Computed values

- RbNaMoF₆ (space group P312, #149): vdW-DF2 largest spin moment on one atom 1.685 μB
- TaV₂W₂Si₁₀ (space group I4/mmm, #139): r²SCAN volume 13 Å³ per atom
- Xe (space group P6₃/mmc, #194), external pressure of 1.5 GPa: rVV10 electron effective mass 0.31 electron masses
- CrCo₂ (space group Cmcm, #63), +2% biaxial strain in (001), no Poisson relaxation: HSE06 theoretical band gap 0.0 eV
- SbB₇P₆As₂ (space group P3m1, #156): GGA-PBEsol density of states within about 0.4 eV of the Fermi level 0.070 states/eV per atom
- CdCuAs (space group I41md): GGA-PBEsol volume 18 Å³ per atom
- Sn₇S₂Se₂Te₃ (space group R-3m, #166), +2.4% equibiaxial strain in (0001): LDA theoretical band gap 0.0 eV
- C24H18N6 (space group P-1), at 0.5 GPa: HSE06+D3 theoretical smallest direct gap 0.644 eV
- Ta₃Nb₂C₅ (space group Immm, #71), +2.25% biaxial strain in (010), no Poisson relaxation: r²SCAN mean distance to the nearest neighbour 2.237 Å, shortest distance from Nb to its first shell of neighbours 2.237 Å, longest distance from Nb to its first shell of neighbours 2.306 Å
- Sc₄CSeS₂ (space group P-1, #2): LDA density of states within about 0.4 eV of the Fermi level 0.340 states/eV per atom
- Fe₈Co₄SnGe₃ (space group P-43m, #215): SevenNet-l3i5 (machine-learned potential) lowest optical phonon at the zone centre (negative if imaginary) 63.54 cm⁻¹
- PuRh₂Si₂ (space group I4/mmm, #139), +3% equibiaxial strain in (100): GGA-PBEsol (remark: not the ground state) lattice constant c 10.37 Å, density 10.16 g/cm³, mean distance to the nearest neighbour 2.513 Å, shortest distance from Si to its first shell of neighbours 2.367 Å, longest distance from Si to its first shell of neighbours 2.536 Å, strain normal to the (100) plane -2.690 %
- LiCa₂RuO₆ (space group I4/m, #87): SevenNet-0 (machine-learned potential) lowest optical phonon at the zone centre (negative if imaginary) -70.05 cm⁻¹
- ZnInAlTe4 (space group I-4): PET-OMAD-S (machine-learned potential) lowest optical phonon at the zone centre (negative if imaginary) 54.64 cm⁻¹
- La₈As₄Sb₃P (space group I4/mmm, #139), +4.5% uniaxial deformation along [001]: PET-OMat-S+D3(BJ) (machine-learned potential) energy relative to the unstrained cell 24.25 meV/atom, uniaxial stress, positive in tension 5.273 GPa
- CrPd₂Ag (space group P4/mmm, #123), external pressure of 8 GPa: r²SCAN magnetic moment 0.9 μB per atom